{"formula": "RbHgF2Br", "sg": "P21/m", "case": "(010) surface, 4.8 Å film", "xc": "r2SCAN", "ionisation energy [eV]": 6.39}